DFT results

| Formula | Space group | Case | Functional | Remark | Result |
|---|---|---|---|---|---|
| hexagonal lanthana | - | Hf substituting for La complexed with Hf substituting for La, lowest-energy configuration for each charge state | HSE06 | depends on the cell's size; energies and stresses disagree on it; its two charges lie on unlike sites or axes; not checked against measurements | pressure coefficient of ε(0/-2) − E_V 20 meV/GPa; pressure coefficient of the (0/-2) transition level relative to the conduction band, as depth below the CBM -15 meV/GPa |
| low quartz (silica) | - | interstitial H atom complexed with Sn substituting for Si, lowest-energy configuration for each charge state | r2SCAN | depends on the cell's size; not checked against measurements | pressure coefficient of ε(0/-1) − E_V 92 meV/GPa; pressure coefficient of the (0/-1) transition level relative to the conduction band, as depth below the CBM 1 meV/GPa |
| rhombohedral LAO | R-3c, #167 | Bi substituting for Al, lowest-energy configuration for each charge state | HSE06 | rough, as the host's stress is far from linear; not checked against measurements | pressure coefficient of ε(+2/0) − E_V 36 meV/GPa; pressure coefficient of the (+2/0) transition level relative to the conduction band, as depth below the CBM -45 meV/GPa |